Computed values

When YVO4 (I41/amd) is measured, the optical gap is 4.0 eV (absorption edge, approximate). YVO4 (I4_1/amd) was studied in B1WC, where its computed band gap equals 4.30 eV.